- the reaction Ru(CH2CHCHCH2)(CO)2* → Ru(CH2CHCHCH2)(CO)* + CO* on Ru(0001): optB88-vdW//rev-vdW-DF2 (remark: the same calculation in rev-vdW-DF2 missed its lab check) reaction barrier measured from the adsorbed reactant 0.29 eV
- C–C bond cleavage in star-shaped C4* to give CCC* + C* on the Mo(321) surface, star-C4: three bare carbon atoms around a fourth: RPBE//rev-vdW-DF2 reaction barrier measured from the adsorbed reactant 0.22 eV